DFT results

Cu2Pt3 (P-3m1) | EAM (force field) | cell volume per atom: 13.9 Å3/atom
L12 GaFe3 | PBE (remark: doubtful) | spin polarization around the Fermi energy: -56.11 %
CoMoGe (P-62m), in the unit cell of TiCoGe | PBEsol | DOS within ~0.2 eV of EF: 1.130 states/eV per atom | spin polarization around the Fermi energy: -15.36 % | largest single-site spin moment (m_max): 0.684 μB
WMo3 (P2/m), +3% biaxial strain in the (001) plane | PBEsol | DOS within ~0.2 eV of EF: 0.586 states/eV per atom | elastic strain energy: 38.00 meV atom⁻¹ | average in-plane normal stress (+ tensile, − compressive): 12.94 GPa
TiSi5N8 (I-4) | PBE | density ρ: 3.468 g/cm³ | mean nearest-neighbor separation: 1.763 Å | a: 6.602 Å | length of lattice vector c: 6.599 Å | mean bond length between the Ti site and its 4 nearest neighbours: 1.894 Å
CrTiC2 (R-3m) | PBEsol | formation enthalpy: -0.44 eV/atom
Pt3Co5Fe2 (P3m1) | PBEsol | a: 2.614 Å | length of lattice vector c: 20.81 Å | density ρ: 13.37 g/cm³ | mean nearest-neighbor separation: 2.485 Å
FeLu4LiO8 (Cmmm) | PBE+U | cell volume per atom: 11.2 Å3/atom
MoSiC2 (P-4m2), (001)-plane biaxial strain: +2% | r²SCAN | cell volume per atom: 12.0 Å3/atom
Cd2SO (P4/mmm), (110)-plane biaxial strain: -0.5% | r2SCAN+D4 | calculated lowest direct bandgap: 1.576 eV
ZnMg2O3 (C2/m), (001)-plane biaxial strain: +0.75% | PBE | longest O–neighbour distance in the first coordination sphere: 2.172 Å | lattice strain perpendicular to the (001) planes: -0.408 %
ordered Cd0.25Mg0.5Zn0.25Te (P-42m), ε_[100] = -1%, uniaxial | PBEsol | length of lattice vector c: 6.389 Å | density ρ: 4.764 g/cm³ | mean nearest-neighbor separation: 2.701 Å | shortest Te–X distance (X in the first shell): 2.649 Å | longest Te–neighbour distance in the first coordination sphere: 2.808 Å | average lateral strain: 0.401 %
Li2FeCl4 (lithium iron(II) chloride) (Cmmm) | PET-OMat-S (machine-learned potential) | lowest optical phonon frequency at Γ (imaginary shown as negative): 95.73 1/cm
Co3Cu3Sn2 (Pmm2), -2.4% uniaxial strain along [100] | PBEsol | cell volume per atom: 12.8 Å3/atom
high quartz (silica), (0001)-plane biaxial strain: +3% | PET-OMat-S (machine-learned potential) | elastic strain energy: 11.41 meV atom⁻¹ | average in-plane normal stress (+ tensile, − compressive): 4.253 GPa
PdCo (P3m1), [0001] axis strained by +2.4%, remaining dimensions unchanged | PET-OMat-S (machine-learned potential) | elastic strain energy: 6.661 meV atom⁻¹ | σ (uniaxial, tension positive): 6.472 GPa
BaSe3 (barium triselenide) (P-421m), ε_[100] = -3%, uniaxial | PBEsol | elastic strain energy: 3.040 meV atom⁻¹ | σ (uniaxial, tension positive): -1.222 GPa
Fe2CeDySi2 (P4mm), +1% biaxial strain parallel to (001), zero out-of-plane strain | PBEsol | mean nearest-neighbor separation: 2.501 Å | shortest Si–X distance (X in the first shell): 2.317 Å | longest Si–neighbour distance in the first coordination sphere: 2.334 Å
Al2Fe (I4/mmm), in the unit cell of RuAl2 | PET-OMat-S (machine-learned potential) | GH: 64.66 GPa | Hill Young's modulus EH: 154.2 GPa | C11: 117.6 GPa | C12: 50.69 GPa | C13: 68.24 GPa | C33: 159.5 GPa
LaBa3As2 (Immm) | PBEsol | formation enthalpy: -0.88 eV/atom
Ge2Si (P3m1), ε_[11-20] = +2%, uniaxial | PET-OMAD-S (machine-learned potential) | elastic strain energy: 2.891 meV atom⁻¹ | σ (uniaxial, tension positive): 2.151 GPa
B2 TiZn (Pm-3m), started as CsCl type | MACE-MPA-0 (machine-learned potential) | cell volume per atom: 15.5 Å3/atom
Sb2B3N5 (R3m), ε_[0001] = +1%, uniaxial | SevenNet-l3i5 (machine-learned potential) | cell volume per atom: 10.2 Å3/atom
CuLiS (F-43m), pressurized to 8 GPa | PBEsol+U | static dielectric constant: 8.8
AlFeBi2O6 (R3), (0001)-plane biaxial strain: -1% | PBEsol (remark: not the ground state) | lattice strain perpendicular to the (0001) planes: 0.697 %
ordered Hf0.5Zr0.5NiSi2 (Pm), (001)-plane biaxial strain: +3% | LDA | longest Ni–neighbour distance in the first coordination sphere: 2.836 Å | lattice strain perpendicular to the (001) planes: -3.354 %
YLaH6O6 (P-6), (0001)-plane biaxial strain: -1.2% | MS2 | orientationally averaged effective hole mass (harmonic average): 1.044 m₀ | elastic strain energy: 1.325 meV atom⁻¹ | average in-plane normal stress (+ tensile, − compressive): -1.391 GPa
Ag3Co2 (R-3m) | EAM (force field) | C44: 43.10 GPa | Poisson's ratio (Hill): 0.345 | isotropic aggregate VP: 4.588 km s⁻¹ | polycrystalline transverse sound velocity: 2.231 km s⁻¹ | ΘD (elastic): 303.7 K
GaIn2AsSb2 (C2), 56% unlike-species pairs, C2 ordering | PET-MAD-S 1.6 (machine-learned potential) | maximum zone-centre vibrational frequency of the computational cell: 165.0 1/cm | energy difference ΔE with respect to the Imm2 ordered configuration: -3.079 meV atom⁻¹
TaGaC2 (R3m), in the unit cell of GaVC2 | MACE-MPA-0 (machine-learned potential) | lowest optical phonon frequency at Γ (imaginary shown as negative): 47.83 1/cm
ordered InTe0.375Se0.375S0.25 (Pm) | HSE06@PBE | calculated lowest direct bandgap: 0.901 eV
Li2NaH3 (P-3m1), ε_[11-20] = -2%, uniaxial | HSE06 | calculated band gap: 4.73 eV